DFT results

ordered Ga₀.₈₇₅Al₀.₁₂₅As [F-43m], interstitial N, ordered alloy by r2SCAN → dNN(N–As) at q = +1 1.78 Å, dNN(N–As) at q = 0 1.85 Å, dNN(N–Al) at q = -1 1.83 Å